compound & symmetry & system & theory & remark & result \\
\hline
amorphous Al$_{2}$O$_{3}$ with 7.2 OH/nm² & - & reaction Mo(MeCp)(CO)2(NO) → Mo(MeCp)(CO)(NO)* + CO (Mo(MeCp)(CO)2(NO) = dicarbonyl(methylcyclopentadienyl)(nitrosyl)molybdenum) at a full inhibitor layer of aniline (bound by aniline + OH* → C6H6N* + H2O; 4.5 per nm²), supercell area of 1.11 nm² & optB88-vdW//r2SCAN+rVV10 & not checked against measurements; a structure isn't fully relaxed; a surface atom is drawn up, over an unknown barrier; from a constrained structure, not a true saddle; one patch of a glass that a learned potential made; the slab has a lower form & apparent activation energy relative to the separated reactants 5.58 eV; activation barrier from the adsorbed state 6.34 eV; increase in TS energy caused by the inhibitor, relative to the uninhibited surface, each at its best site 5.54 eV \\
C$_{2}$H$_{2}$* → CHC* + H* on Ru(10$\bar{1}$5) & - & - & rev-vdW-DF2 & - & length of the breaking C-H bond in the transition state 1.55 Å; abs(ν$_{imag}$) at the TS, rigid slab 780 cm-1; transition-state net Bader charge of the adsorbate -0.75 e; zero-point energy contribution to the forward activation barrier -0.10 eV \\
clean Cu(111) & - & reaction [C4H9O3P]H* + RuO4 → [C4H9O3P]ORuO2(OH)* at a full inhibitor layer of butylphosphonic acid (bound by BuPO3H2 → PC4H10O3* + ½ H2; 5.4 per nm²), 1.48 nm² surface unit cell, gas-phase pressure of 10 Pa & transition-state theory on rev-vdW-DF2//r2SCAN+rVV10 & not checked against measurements; with estimated vibrations & decadic logarithm of the reverse reaction rate constant, k in s⁻¹, at 250 °C -4.4; log10 of the reactive sticking coefficient at 250 °C -10.2 \\
second intermediate in the aqueous cleavage of the Si-O bond of Si(OSi(OH)3)2F-OSi(OH)3 (a cluster model of SiO2) by water (helped by H3PO4) & - & 3 further explicit waters, etchant at 1 mol/L, associative path; at this point: adduct & B3LYP-D4/C-PCM & - & distance between the central Si and the leaving O 1.818 Å \\
β-Si3N4 & P63/m & interstitial Ti, charge +1, spin 3/2, about S6 symmetry, nucleus: Si with 4 N at 1.72 to 1.76 Å, 3.47 Å from the atom with the most spin, mean of 6 alike & PBEsol on HSE06 geometries & the isotropic part lacks core polarization & ²⁹Si isotropic hyperfine coupling constant -8.00 MHz; ²⁹Si dipolar hyperfine coupling T (A∥ = a$_{iso}$ + 2T) -0.34 MHz \\
a free-standing (001) film of 8 cation layers cut from polar orthorhombic (Pca21) HfO2 & - & polar axis c, with 2 H2O taken up on each face and 1 × (H⁺ taken off on the positive face and H⁺ added on the negative face) per 26 Å² cell & one-shot HSE06 on r2SCAN+rVV10 orbitals and geometries & this method missed its lab check; sensitive to the arrangement of H; the k-mesh can miss a band edge & ionization energy from the bulk VBM at the positive polar surface 6.91 eV; depth of the bulk valence band maximum below the vacuum level of the negative polar face 5.99 eV \\
bulk Si (Fd-3m) containing Bi_Si defects at a site fraction of 1.85% (9.2×10²⁰ cm⁻³) & - & periodically repeated neutral dopants, lattice constants fixed at the undoped r2SCAN values, no SOC & LAK on r2SCAN geometries & not checked against measurements & Fermi level position above the conduction band edge of the undoped host in the rigid-band approximation (RBA) at the same electron count 0.255 eV; density of states at E$_{F}$ with the host bands unperturbed and E$_{F}$ shifted to give the same electron concentration 6.6e+21 per eV per cm³ \\
crystalline InGaZnO$_{4}$ (R3m) at a substitutional Hf doping level of 1.4×10²¹/cm³ (Zn-site fraction 11.1%) & - & Ga and Zn on separate crystal planes, periodically arranged neutral dopants, cell fixed to the undoped r2SCAN one, spin-orbit interaction omitted & HSE06 on r2SCAN geometries & this method missed its lab check & calculated doped-minus-undoped band gap difference using the host-like band edges -0.116 eV \\
gas-phase negative ion formation via e⁻ + CoOBr → CoO + Br⁻ & - & - & ωB97M-V//ωB97X-D3(BJ) & not checked against measurements & thermochemical onset at 0 K 0.07 eV \\
an isolated pair of neutral F and Mo atoms & - & lowest electronic state found, relative to the separate atoms & scalar-relativistic r2SCAN & not checked against measurements & interaction potential at an internuclear distance of 1.1 Å 27.14 eV; interaction potential at an internuclear distance of 1.2 Å 15.15 eV; interaction potential at an internuclear distance of 1.3 Å 7.654 eV; interaction potential at an internuclear distance of 1.4 Å 2.332 eV; interaction potential at an internuclear distance of 1.5 Å -1.140 eV; interaction potential at an internuclear distance of 1.6 Å -3.180 eV \\
clean Rh(111) & - & reaction Cl* + H* → HCl (ligand's removal by adsorbed hydrogen; following HCl → Cl* + H*), surface supercell of 0.99 nm² & RPBE//r2SCAN+rVV10 & not checked against measurements; its electronic state is in doubt; r2SCAN+rVV10's magnetism here may be an artefact & overall reaction energy, products separated 1.08 eV; ΔE$_{rxn}$ (adsorbed products, before desorption) 1.26 eV; energy needed to release the adsorbed product into the gas phase -0.18 eV \\
t-Hf$_{0.5}$Zr$_{0.5}$O$_{2}$ (101) slab in vacuum (P42/nmc, 6 cation layers) & - & pristine surface, alternating planes of hafnium and zirconium, indexed using lattice parameters 3.6, 3.6 and 5.2 Å & one-shot HSE06 on r2SCAN+rVV10 orbitals and geometries & not checked against measurements; the k-mesh can miss a band edge & bulk-referenced electron affinity (average of the two surfaces) 2.29 eV \\
wurtzite AlN & - & H$_{\mathrm{i}}$ center, charge 0, spin 1/2, about C3v symmetry, nucleus: Al with 4 N at 1.89 to 1.92 Å and 1 H at 1.97 Å, 1.97 Å from the atom with the most spin, mean of 3 alike & DD-PBE0 on HSE06 geometries & this charge is never the stable one & aluminum-27 nuclear quadrupole coupling eQV_zz/h 2.60 MHz; site spin magnetisation (Voronoi-cell integration) 0.004 electrons \\
the gas-phase reaction Ni(allyl)(hfac) → Ni(allyl) + hfac & - & hfac: hexafluoroacetylacetonato & a collision-limit estimate on ωB97M(2)//PBE0-D3(BJ) & not checked against measurements & upper bound on log10(k∞/s⁻¹) at 200 °C -37.7; upper bound on log10(k∞/s⁻¹) at 300 °C -27.4; upper bound on log10(k∞/s⁻¹) at 400 °C -20.1 \\
a-InGaZnO$_{4}$ at a low density of 5.53 g/cm³ & - & O atom (of a hydroxyl; neighbours Ga at 1.89 Å (which has 4 O), In at 2.16 Å (6 O); H at 1.010 Å; 1.01 Å from the defect) at interstitial H (charge -1; as a hydroxyl; nearest metals Ga at 2.3 Å, Zn at 2.6 Å, In at 2.8 Å, In at 2.8 Å and Zn at 2.9 Å) & HSE06 ΔSCF on r2SCAN geometries & a learned potential made the glass; it may ionize in a larger cell; metals trap two of the electrons, and in HSE06 such forms are almost never as stable as charge +1; includes a lasting rearrangement of the glass; without the cell's charged background, about 0.2 eV higher per unit of positive charge & O 1s core-level binding energy shift relative to the O average in the defect-free film 1.24 eV \\
4H-SiC & P63mc & He migration by the interstitial mechanism, path: the lowest for long-range travel within one plane, charge 0 & HSE06 & a rival form or path lies close; not checked against measurements & ΔV$_{m}$ (> 0 if the migration barrier rises under compression) 2.2 Å^3; strain derivative of the migration barrier for biaxial strain in the (001) plane (tensile positive) -8 meV/%; min. dE_m/dε over orientations (uniaxial stress ∥ [100], tensile ε > 0) -57 meV/%; (∂E$_{m}$/∂ε)_max over orientations, uniaxial stress along [100], tension positive 24 meV/% \\
hydroxylated monoclinic ZrO2(-111), with 4.5 bridging OH per nm² & - & band of the O-H stretch of OH bonded to two Zr (6 modes per cell), 1.3 nm² cell & GGA-PBEsol & not checked against measurements; rough, from few k-points & I$_{IR}$ per cell (in-plane, x + y) 140 km/mol \\
gas-phase reaction Zr(OH)2 → Zr(OH) + OH & - & - & ωB97M-V//PBE0-D3(BJ) & not checked against measurements; spin-contaminated; a ground state's spin is unsure & enthalpy of bond dissociation at 298 K 529.1 kJ/mol; ΔG (298 K, 1 bar) 488 kJ/mol; ΔG (500 K, 1 bar) 459 kJ/mol; ΔG (700 K, 1 bar) 430 kJ/mol \\
monoclinic (P21/c) Hf0.75Zr0.25O2 & - & stress-free, one quasi-random Hf24Zr8O64 cell & LDA & not checked against measurements & ⟨ε$_{∞}$⟩ 5.06 \\
the aqueous equilibrium [VO(C2H5NO2)(OH)2(H2O)2]⁺ ⇌ [VO2(C2H4NO2)(H2O)] + 2 H2O + H⁺ & - & ligand, in any protonation state: glycinate & LC-ωPBE-D3(BJ)/SMD//B3LYP-D4 with no outer waters and a literature proton hydration energy & the same calculation in ωB97M-V/SMD missed its lab check; the method's mean absolute error on like measurements is 4.1 log units & acid dissociation exponent at 25 °C -5.2 \\
adsorbed O$_{2}$ on an isolated S-deficient MoS$_{2}$ monolayer, one out of every 16 upper-face S atoms being absent & - & intact molecule, surface coverage 0.72 nm^-2 & r2SCAN+rVV10 & not checked against measurements & adsorption energy (negative if bound) -2.21 eV \\
quartz (SiO$_{2}$) & #154 & Ga$_{\mathrm{Si}}$–N$_{\mathrm{O}}$ center, charge +1, spin 1/2, about C1 symmetry, nucleus: O with 1 N at 1.33 Å and 1 Si at 1.73 Å, 1.33 Å from the atom with the most spin & PBEsol on HSE06 geometries & - & ¹⁷O hyperfine coupling (A$_{xx}$ + A$_{yy}$ + A$_{zz}$)/3 -15.0 MHz; ¹⁷O dipolar hyperfine coupling T (A∥ = a$_{iso}$ + 2T) -49.8 MHz; C$_{Q}$(¹⁷O) -12.4 MHz; site spin magnetisation (Voronoi-cell integration) 0.286 electrons \\
Bi on Ta's site in amorphous TaN & - & mean over sites & PBEsol on r2SCAN geometries & not checked against measurements; a learned potential made the glass; some hops end in hardly any well; some hops differ from the host atom's; only 1 site gave a value; sites were chosen for an easy hop of the host's atom & vacancy-assisted diffusion activation energy measured from the Ta self-diffusion value (difference of migration barriers, less the binding to the vacancy) -1.68 eV \\
thermal ALD of Ir on Ir(111) from IrCl3, then H2 & - & doses: 10 Pa for 2 s then 100 Pa for 10 s, with 5 s purges & a mean-field microkinetic model on optB88-vdW//rev-vdW-DF2 (worse than guessing on published processes) & this model missed its lab check; self-limited growth & net GPC (Ir, 100 °C) 0.58 atoms/nm²; net GPC (Ir, 200 °C) 3.7 atoms/nm² \\
a bilayer of α-In2Se3 (fourfold side up) on α-In2Se3 (fourfold side down) in AbBcA BaCcB stacking & - & under a vertical pressure of 4 GPa, sites lettered from the bottom, anions in capitals & LDA & not checked against measurements; a layer's own planes slip at some shifts, so it may keep its form only by symmetry & vdW gap d$_{vdW}$ (atomic plane to atomic plane) 2.410 Å; ΔV (top vacuum − bottom vacuum) 72.9 mV; frequency of the shearing vibration between rigid layers 22.7 cm-1; ω$_{LBM}$ (rigid layers) 40.1 cm-1; ΔV (electrostatic potential averaged over atomic sites, top layer − bottom layer) 73.2 mV \\
rhombohedral ScRh$_{3}$Si$_{7}$ & #167 & geometry optimized at the r²SCAN level & LAK & - & ballistic conductance per unit area across the (0001) plane 0.0795 ×10¹⁵ S/m²; ballistic conductance per unit area across the (10$\bar{1}$0) plane 0.138 ×10¹⁵ S/m²; ballistic conductance per unit area across the (11$\bar{2}$0) plane 0.135 ×10¹⁵ S/m²; ballistic conductance per unit area across the (10$\bar{1}$1) plane 0.134 ×10¹⁵ S/m² \\
H–Si(100)(2×1) with one Si–H bond per dimer atom & - & band of the rock of CH2 bonded to C and N (mixed with the rock of CH3 bonded to C; one mode per cell) at the reacting site after the step Si-H* + Hf(NEtMe)4 → Si-NEtMe* + HfH(NEtMe)3, simulation cell of 1.2 nm² & r2SCAN+rVV10 & the product may have lower forms & contribution of the assigned motion to the band 47 % \\
tetragonal CaCo$_{2}$Si$_{2}$ & #139 & geometry optimized at the r²SCAN level & GGA-PBEsol & - & (ρ₀λ)_a, constant mean free path 16.9 ×10⁻¹⁶ Ω m²; resistivity–mean free path product for transport along c, constant-λ approximation 12.3 ×10⁻¹⁶ Ω m²; resistivity-mean free path product ρλ in the constant-λ approximation (from the orientationally averaged conductivity) 15.0 ×10⁻¹⁶ Ω m² \\
O-site F dopant in amorphous InGaZnO (In/Ga/Zn = 1/3/2) & - & O site, pre-defect bonds to Ga of 1.85/1.87/1.89 Å, E$_{F}$ = E$_{C}$, vs. ½F$_{2}$ and ½O$_{2}$ & HSE06 & a learned potential made the glass; not checked against measurements; one site in one model & E$_{form}$, charge state +1 1.13 eV \\
the gas-phase dissociative electron attachment e⁻ + GeMe3(SiH3) → GeMe3 + SiH3⁻ & - & - & r2SCAN-D4//ωB97X-D3(BJ) & not checked against measurements & thermochemical onset at 0 K 1.69 eV \\
gaseous PtI4 & - & - & r2SCAN-D4//PBE0-D3(BJ) & the program warned about an electronic state; a species has a lower, rearranged form & singlet–triplet splitting, E$_{T}$ − E$_{S}$ 1.2 kJ/mol \\
complexation of aqueous [MoO$_{2}$(OH)$_{2}$(H$_{2}$O)] by C$_{6}$H$_{5}$NO$_{2}$ to form [MoO$_{2}$(C$_{6}$H$_{4}$NO$_{2}$)(OH)(H$_{2}$O)] with loss of H$_{2}$O & - & ligand, in any protonation state: picolinate & r2SCAN-D4/SMD//B3LYP-D4 with no outer waters & not checked against measurements, and ωB97M-V/SMD's mean absolute error on binding constants is 8.1 log units & log K value for the reaction at 25 °C 4.5 \\